Formula; Symmetry; Case; Theory; Remark; Result
ZnCu4In; F-43m; on the lattice of MgCu4In; r²SCAN; -; density of states within about 0.2 eV of the Fermi level 0.407 states/eV per atom
In3BSb4; P4/mmm; -; GGA-PBEsol; doubtful; density of states within about 0.2 eV of the Fermi level 0.497 states/eV per atom
Zn3SiS2F6; No. 164; -; PBEsol+D3(BJ); -; theoretical smallest direct gap 3.486 eV
PbSrPBr; No. 160; -; DFT-LDA; -; formation energy -1.22 eV/atom
HfTaSe3Te; No. 156; -; DFT-LDA; -; volume 22.8 Å³/atom
MnCoPd2; C2/m; -; GGA-PBEsol; -; "density 10.06 g/cm³; mean distance to the nearest neighbour 2.629 Å; lattice constant a 8.716 Å; lattice constant b 2.717 Å; lattice constant c 4.634 Å; β of the conventional cell 100.7 °"
AlSb; No. 166; 4 GPa; GGA-PBEsol; -; "density of states within about 0.2 eV of the Fermi level 0.503 states/eV per atom; mean Fermi velocity 14.07 10⁵ m/s"
Ta2Si6C7Ge; No. 160; -; GGA-PBEsol; -; volume 12.2 Å³/atom